Computed values

| formula | space group | case | functional | remark | isotropic ⁹¹Zr hyperfine coupling a [MHz] |
|---|---|---|---|---|---|
| monoclinic ZrO2 | P21/c | C on O's site next to Y on Zr's site, charge +2, spin 1/2, on the O site with 3 Zr at a mean 2.09 Å, about C1 symmetry, nucleus: Zr with 6 O at 2.04 to 2.32 Å and 1 C at 2.54 Å, 2.54 Å from the atom with the most spin | HSE06 | the isotropic part is numerically unsure by about 3 MHz; the isotropic part lacks core polarization | -42.2 |